First-principles data

C16H17NSi (space group P21/m) was studied in r2SCAN+rVV10 shifted to the HSE06 gap, where its direct absorption edge (α = 1 μm⁻¹) equals 3.83 eV, its computed E$_{onset}$ − E$_g$ equals 0.13 eV, its direct absorption edge (α = 10 μm⁻¹) equals 3.91 eV, its coefficient of direct absorption for 589 nm light equals 0.00 per μm and its theoretical maximum power conversion efficiency of a 0.5 μm thick solar cell from direct absorption equals 0.2 %.
RbNaTeF6 (space group P312) was studied in r2SCAN shifted to the HSE06 gap, where its direct absorption edge (α = 1 μm⁻¹) equals 5.39 eV, its computed E$_{onset}$ − E$_g$ equals 0.11 eV, its direct absorption edge (α = 10 μm⁻¹) equals 5.55 eV, its coefficient of direct absorption for 589 nm light equals 0.00 per μm and its theoretical maximum power conversion efficiency of a 0.5 μm thick solar cell from direct absorption equals 0.0 %.
ZrBiSbO$_6$ (space group P-31c) was studied in r2SCAN shifted to the HSE06 gap, where its direct absorption edge (α = 1 μm⁻¹) equals 3.88 eV, its computed E$_{onset}$ − E$_g$ equals 0.46 eV, its direct absorption edge (α = 10 μm⁻¹) equals 4.78 eV, its coefficient of direct absorption for 589 nm light equals 0.00 per μm and its theoretical maximum power conversion efficiency of a 0.5 μm thick solar cell from direct absorption equals 0.7 %.
PbSbO2Br (space group Cmcm) was studied in r2SCAN shifted to the HSE06 gap, where its direct absorption edge (α = 1 μm⁻¹) equals 2.99 eV, its computed E$_{onset}$ − E$_g$ equals 0.16 eV, its direct absorption edge (α = 10 μm⁻¹) equals 4.28 eV, its coefficient of direct absorption for 589 nm light equals 0.00 per μm and its theoretical maximum power conversion efficiency of a 0.5 μm thick solar cell from direct absorption equals 4.6 %.
Within r2SCAN+rVV10 shifted to the HSE06 gap, TlGeCl$_2$F (space group P2$_1$/m) is found to have a direct absorption edge (α = 1 μm⁻¹) of 4.03 eV, a computed E$_{onset}$ − E$_g$ of 0.01 eV, a direct absorption edge (α = 10 μm⁻¹) of 4.68 eV, a coefficient of direct absorption for 589 nm light of 0.00 per μm and a theoretical maximum power conversion efficiency of a 0.5 μm thick solar cell from direct absorption of 0.0 %.
K$_6$BrF$_5$ (space group C2/m) was studied in r2SCAN shifted to the HSE06 gap, where its direct absorption edge (α = 1 μm⁻¹) equals 6.64 eV, its computed E$_{onset}$ − E$_g$ equals 0.10 eV, its direct absorption edge (α = 10 μm⁻¹) equals 7.95 eV, its coefficient of direct absorption for 589 nm light equals 0.00 per μm and its theoretical maximum power conversion efficiency of a 0.5 μm thick solar cell from direct absorption equals 0.0 %.
Within r2SCAN+U+rVV10 shifted to the HSE06 gap, CH2CoO3 (space group R-3) is found to have a direct absorption edge (α = 1 μm⁻¹) of 4.58 eV, a computed E$_{onset}$ − E$_g$ of 0.19 eV, a direct absorption edge (α = 10 μm⁻¹) of 6.09 eV, a coefficient of direct absorption for 589 nm light of 0.00 per μm and a theoretical maximum power conversion efficiency of a 0.5 μm thick solar cell from direct absorption of 0.0 %.
Sr$_2$SBr$_2$ (space group P-3m1) was studied in r2SCAN+rVV10 shifted to the HSE06 gap, where its direct absorption edge (α = 1 μm⁻¹) equals 5.00 eV, its computed E$_{onset}$ − E$_g$ equals 0.45 eV, its direct absorption edge (α = 10 μm⁻¹) equals 5.14 eV, its coefficient of direct absorption for 589 nm light equals 0.00 per μm and its theoretical maximum power conversion efficiency of a 0.5 μm thick solar cell from direct absorption equals 0.0 %.
PuCaGe$_2$O$_7$ (space group C2) was studied in r2SCAN shifted to the HSE06 gap, where its direct absorption edge (α = 1 μm⁻¹) equals 3.47 eV, its computed E$_{onset}$ − E$_g$ equals 0.05 eV, its direct absorption edge (α = 10 μm⁻¹) equals 5.60 eV, its coefficient of direct absorption for 589 nm light equals 0.00 per μm and its theoretical maximum power conversion efficiency of a 0.5 μm thick solar cell from direct absorption equals 0.9 %.
fergusonite NbYbO$_4$ was studied in r2SCAN shifted to the HSE06 gap, where its direct absorption edge (α = 1 μm⁻¹) equals 4.60 eV, its computed E$_{onset}$ − E$_g$ equals 0.06 eV, its direct absorption edge (α = 10 μm⁻¹) equals 4.68 eV, its coefficient of direct absorption for 589 nm light equals 0.00 per μm and its theoretical maximum power conversion efficiency of a 0.5 μm thick solar cell from direct absorption equals 0.0 %.
the strontium bismuth oxide SrBi$_2$O$_4$ (space group C2/m) was studied in r2SCAN+rVV10 shifted to the HSE06 gap, where its direct absorption edge (α = 1 μm⁻¹) equals 3.98 eV, its computed E$_{onset}$ − E$_g$ equals 0.25 eV, its direct absorption edge (α = 10 μm⁻¹) equals 4.16 eV, its coefficient of direct absorption for 589 nm light equals 0.00 per μm and its theoretical maximum power conversion efficiency of a 0.5 μm thick solar cell from direct absorption equals 0.1 %.
Within r2SCAN shifted to the HSE06 gap, the potassium thallium gallium fluoride K$_2$TlGaF$_6$ (space group R-3) is found to have a direct absorption edge (α = 1 μm⁻¹) of 6.18 eV, a computed E$_{onset}$ − E$_g$ of 0.28 eV, a direct absorption edge (α = 10 μm⁻¹) of 6.27 eV, a coefficient of direct absorption for 589 nm light of 0.00 per μm and a theoretical maximum power conversion efficiency of a 0.5 μm thick solar cell from direct absorption of 0.0 %.
HgZnSe$_4$C$_4$N$_4$ (space group I-4) was studied in r2SCAN shifted to the HSE06 gap, where its direct absorption edge (α = 1 μm⁻¹) equals 3.65 eV, its computed E$_{onset}$ − E$_g$ equals 0.35 eV, its direct absorption edge (α = 10 μm⁻¹) equals 3.69 eV, its coefficient of direct absorption for 589 nm light equals 0.00 per μm and its theoretical maximum power conversion efficiency of a 0.5 μm thick solar cell from direct absorption equals 0.6 %.
BaZnTeO$_3$Cl$_2$ (space group Pnma) was studied in r2SCAN shifted to the HSE06 gap, where its direct absorption edge (α = 1 μm⁻¹) equals 5.29 eV, its computed E$_{onset}$ − E$_g$ equals 0.12 eV, its direct absorption edge (α = 10 μm⁻¹) equals 5.47 eV, its coefficient of direct absorption for 589 nm light equals 0.00 per μm and its theoretical maximum power conversion efficiency of a 0.5 μm thick solar cell from direct absorption equals 0.0 %.
RbNiAsF6 (space group P3) was studied in r2SCAN+U shifted to the HSE06 gap, where its direct absorption edge (α = 1 μm⁻¹) equals 5.55 eV, its computed E$_{onset}$ − E$_g$ equals 0.03 eV, its direct absorption edge (α = 10 μm⁻¹) equals 6.65 eV, its coefficient of direct absorption for 589 nm light equals 0.00 per μm and its theoretical maximum power conversion efficiency of a 0.5 μm thick solar cell from direct absorption equals 0.0 %.
BaCu$_4$VO$_{17}$P$_4$ (space group P42$_1$2) was studied in r2SCAN+U shifted to the HSE06 gap, where its direct absorption edge (α = 1 μm⁻¹) equals 3.37 eV, its computed E$_{onset}$ − E$_g$ equals 0.01 eV, its direct absorption edge (α = 10 μm⁻¹) equals 3.37 eV, its coefficient of direct absorption for 589 nm light equals 0.00 per μm and its theoretical maximum power conversion efficiency of a 0.5 μm thick solar cell from direct absorption equals 1.3 %.
Within r2SCAN shifted to the HSE06 gap, EuBa$_2$O$_3$Br (space group P4/nmm) is found to have a direct absorption edge (α = 1 μm⁻¹) of 3.74 eV, a computed E$_{onset}$ − E$_g$ of 0.32 eV, a direct absorption edge (α = 10 μm⁻¹) of 3.88 eV, a coefficient of direct absorption for 589 nm light of 0.00 per μm and a theoretical maximum power conversion efficiency of a 0.5 μm thick solar cell from direct absorption of 0.4 %.
Within r2SCAN+rVV10 shifted to the HSE06 gap, C$_4$H$_{16}$CoN$_{11}$O$_3$ (space group C2/c) is found to have a direct absorption edge (α = 1 μm⁻¹) of 3.83 eV, a computed E$_{onset}$ − E$_g$ of 0.07 eV, a direct absorption edge (α = 10 μm⁻¹) of 4.24 eV, a coefficient of direct absorption for 589 nm light of 0.00 per μm and a theoretical maximum power conversion efficiency of a 0.5 μm thick solar cell from direct absorption of 0.2 %.
the thallium barium vanadium oxide TlBaVO$_4$ (space group Pnma) was studied in r2SCAN shifted to the HSE06 gap, where its direct absorption edge (α = 1 μm⁻¹) equals 4.93 eV, its computed E$_{onset}$ − E$_g$ equals 0.24 eV, its direct absorption edge (α = 10 μm⁻¹) equals 5.06 eV, its coefficient of direct absorption for 589 nm light equals 0.00 per μm and its theoretical maximum power conversion efficiency of a 0.5 μm thick solar cell from direct absorption equals 0.0 %.
Within r2SCAN shifted to the HSE06 gap, the strontium copper fluoride SrCuF$_5$ (space group C2/c) is found to have a direct absorption edge (α = 1 μm⁻¹) of 3.53 eV, a computed E$_{onset}$ − E$_g$ of 0.05 eV, a direct absorption edge (α = 10 μm⁻¹) of 3.54 eV, a coefficient of direct absorption for 589 nm light of 0.00 per μm and a theoretical maximum power conversion efficiency of a 0.5 μm thick solar cell from direct absorption of 1.0 %.
Within r2SCAN+rVV10 shifted to the HSE06 gap, C$_9$H$_{12}$O$_5$ (space group P-1) is found to have a direct absorption edge (α = 1 μm⁻¹) of 6.30 eV, a computed E$_{onset}$ − E$_g$ of 0.10 eV, a direct absorption edge (α = 10 μm⁻¹) of 7.11 eV, a coefficient of direct absorption for 589 nm light of 0.00 per μm and a theoretical maximum power conversion efficiency of a 0.5 μm thick solar cell from direct absorption of 0.0 %.
the barium tantalum oxide Ba$_4$Ta$_2$O$_9$ (space group C2/c) was studied in r2SCAN shifted to the HSE06 gap, where its direct absorption edge (α = 1 μm⁻¹) equals 5.31 eV, its computed E$_{onset}$ − E$_g$ equals 0.33 eV, its direct absorption edge (α = 10 μm⁻¹) equals 5.63 eV, its coefficient of direct absorption for 589 nm light equals 0.00 per μm and its theoretical maximum power conversion efficiency of a 0.5 μm thick solar cell from direct absorption equals 0.0 %.
PuRb$_2$As$_2$O$_6$ (space group C2/m) was studied in r2SCAN shifted to the HSE06 gap, where its direct absorption edge (α = 1 μm⁻¹) equals 2.99 eV, its computed E$_{onset}$ − E$_g$ equals 0.27 eV, its direct absorption edge (α = 10 μm⁻¹) equals 3.91 eV, its coefficient of direct absorption for 589 nm light equals 0.00 per μm and its theoretical maximum power conversion efficiency of a 0.5 μm thick solar cell from direct absorption equals 4.3 %.
YBr$_2$F (space group P6$_3$/mmc) was studied in r2SCAN+rVV10 shifted to the HSE06 gap, where its direct absorption edge (α = 1 μm⁻¹) equals 5.11 eV, its computed E$_{onset}$ − E$_g$ equals 0.16 eV, its direct absorption edge (α = 10 μm⁻¹) equals 6.12 eV, its coefficient of direct absorption for 589 nm light equals 0.00 per μm and its theoretical maximum power conversion efficiency of a 0.5 μm thick solar cell from direct absorption equals 0.0 %.
the potassium europium vanadium oxide K$_3$EuV$_2$O$_8$ (space group P2$_1$/m) was studied in r2SCAN shifted to the HSE06 gap, where its direct absorption edge (α = 1 μm⁻¹) equals 3.38 eV, its computed E$_{onset}$ − E$_g$ equals 0.16 eV, its direct absorption edge (α = 10 μm⁻¹) equals 6.67 eV, its coefficient of direct absorption for 589 nm light equals 0.00 per μm and its theoretical maximum power conversion efficiency of a 0.5 μm thick solar cell from direct absorption equals 1.8 %.
TbCsP$_4$O$_{12}$ (space group P2$_1$) was studied in r2SCAN shifted to the HSE06 gap (remark: 4f levels left out), where its direct absorption edge (α = 1 μm⁻¹) equals 8.03 eV, its computed E$_{onset}$ − E$_g$ equals 0.81 eV, its direct absorption edge (α = 10 μm⁻¹) equals 8.78 eV, its coefficient of direct absorption for 589 nm light equals 0.00 per μm and its theoretical maximum power conversion efficiency of a 0.5 μm thick solar cell from direct absorption equals 0.0 %.
Within r2SCAN shifted to the HSE06 gap, La5Y3O12 (space group I212121) is found to have a direct absorption edge (α = 1 μm⁻¹) of 5.03 eV, a computed E$_{onset}$ − E$_g$ of 0.36 eV, a direct absorption edge (α = 10 μm⁻¹) of 5.84 eV, a coefficient of direct absorption for 589 nm light of 0.00 per μm and a theoretical maximum power conversion efficiency of a 0.5 μm thick solar cell from direct absorption of 0.0 %.
Within r2SCAN+rVV10 shifted to the HSE06 gap, Hg3SiTe2F6 (space group C2/m) is found to have a direct absorption edge (α = 1 μm⁻¹) of 3.35 eV, a computed E$_{onset}$ − E$_g$ of 0.28 eV, a direct absorption edge (α = 10 μm⁻¹) of 3.41 eV, a coefficient of direct absorption for 589 nm light of 0.00 per μm and a theoretical maximum power conversion efficiency of a 0.5 μm thick solar cell from direct absorption of 1.8 %.
Within r2SCAN shifted to the HSE06 gap, the sodium promethium yttrium fluoride Na$_2$PmYF$_8$ (space group I-4m2) (remark: 4f levels left out) is found to have a direct absorption edge (α = 1 μm⁻¹) of 9.57 eV, a computed E$_{onset}$ − E$_g$ of 0.39 eV, a direct absorption edge (α = 10 μm⁻¹) of 9.93 eV, a coefficient of direct absorption for 589 nm light of 0.00 per μm and a theoretical maximum power conversion efficiency of a 0.5 μm thick solar cell from direct absorption of 0.0 %.
Within r2SCAN+rVV10 shifted to the HSE06 gap, C16H28Cl2N4PdS2 (space group P-1) is found to have a direct absorption edge (α = 1 μm⁻¹) of 4.98 eV, a computed E$_{onset}$ − E$_g$ of 0.79 eV, a direct absorption edge (α = 10 μm⁻¹) of 5.58 eV, a coefficient of direct absorption for 589 nm light of 0.00 per μm and a theoretical maximum power conversion efficiency of a 0.5 μm thick solar cell from direct absorption of 0.0 %.
Within r2SCAN+U shifted to the HSE06 gap, the cobalt iron chromium oxide CoFeCrO$_4$ (space group P4$_1$22) is found to have a direct absorption edge (α = 1 μm⁻¹) of 3.26 eV, a computed E$_{onset}$ − E$_g$ of 0.60 eV, a direct absorption edge (α = 10 μm⁻¹) of 3.55 eV, a coefficient of direct absorption for 589 nm light of 0.00 per μm and a theoretical maximum power conversion efficiency of a 0.5 μm thick solar cell from direct absorption of 2.0 %.
C$_3$H$_9$SBr (space group P2$_1$/m) was studied in r2SCAN+rVV10 shifted to the HSE06 gap, where its direct absorption edge (α = 1 μm⁻¹) equals 5.58 eV, its computed E$_{onset}$ − E$_g$ equals 0.11 eV, its direct absorption edge (α = 10 μm⁻¹) equals 5.78 eV, its coefficient of direct absorption for 589 nm light equals 0.00 per μm and its theoretical maximum power conversion efficiency of a 0.5 μm thick solar cell from direct absorption equals 0.0 %.